HSEsol+SOC run on La3Zn4Si2 in P-62m finished: electronic DOS in a window of about ±0.2 eV centered on the Fermi energy = 0.424 states/eV per atom
rev-vdW-DF2 run on 1T''-vanadium(IV) telluride in C2/m, applied [100]–[010] shear of +5.4% finished: electronic DOS in a window of about ±0.2 eV centered on the Fermi energy = 0.571 states/eV per atom, strain energy = 7.651 meV atom⁻¹, tangential stress = 1.830 GPa